With r²SCAN, we obtain for substitutional Te on the O site in baddeleyite-type hafnium oxide (in its lowest form at each charge) (remark: not checked against measurements) a (2+/0) CTL above the VBM of 2.13 eV, a pressure coefficient of ε(+2/0) − E$_V$ of -4 meV/GPa and a pressure coefficient of the (+2/0) transition level relative to the conduction band, as depth below the CBM of 9 meV/GPa. Calculations on an interstitial Ru atom in monoclinic zirconia with DD-RSH-CAM (remark: a lower state may be missing; less sure for a partly filled d or f shell; this method missed its lab check) yield a (+/0) CTL above the VBM of 4.58 eV, a (+/0) CTL below the CBM of 1.70 eV, a (0/2−) CTL above the VBM of 5.47 eV and a (0/2−) CTL below the CBM of 0.82 eV. Calculations on substitutional K on the Ga site in indium gallium zinc oxide (ZnInGaO$_4$) in R3m with HSE (remark: may be too deep; the host's gap may be too narrow) yield a (0/−) CTL above the VBM of 0.29 eV, a (0/−) CTL below the CBM of 2.75 eV, a (−/2−) CTL above the VBM of 1.51 eV and a (−/2−) CTL below the CBM of 1.53 eV. With r²SCAN with HSE06 band edges, we obtain for substitutional Co on the Cu site in cuprite (cuprous oxide) (remark: spin-orbit coupling matters here, and is left out; less sure for a partly filled d or f shell; this method missed its lab check) a (+/0) CTL above the VBM of 0.79 eV and a (+/0) CTL below the CBM of 1.24 eV. With DD-RSH-CAM, we obtain for an interstitial Si atom in c-boron nitride (remark: a lower state may be missing; the guest may have taken a host atom's site; this method missed its lab check) a (4+/2+) CTL above the VBM of 1.37 eV, a (4+/2+) CTL below the CBM of 5.17 eV, a (2+/0) CTL above the VBM of 3.34 eV and a (2+/0) CTL below the CBM of 3.20 eV. Calculations on Ni substitutional at the W site of freestanding single-layer 2H-WSe$_2$ with HSE (remark: such values missed their lab check) yield a (−/2−) CTL above the VBM of 2.27 eV, a (−/2−) CTL below the CBM of -0.19 eV and a vacuum-referenced (-1/-2) charge transition level of -3.20 eV. With DD-RSH-CAM, we obtain for substitutional Cd on the Si site in GeSi$_3$ in P-4m2 (an ordered alloy, on the 2g site with 2 Si + 2 Ge neighbours at a mean 2.38 Å) (remark: a charge may not be stable; may be too deep; this method missed its lab check) a (−/2−) CTL above the VBM of 0.76 eV and a (−/2−) CTL below the CBM of 0.13 eV. Calculations on NH on P's site in free-standing monolayer phosphorene with dielectric-dependent range-separated hybrid r²SCAN (remark: such values missed their lab check) yield a (+/0) CTL above the VBM of 0.26 eV, a (+/0) CTL below the CBM of 1.89 eV, a vacuum-referenced (+1/0) charge transition level of -5.50 eV, a (0/−) CTL above the VBM of 1.36 eV, a (0/−) CTL below the CBM of 0.79 eV and a vacuum-referenced (0/-1) charge transition level of -4.40 eV.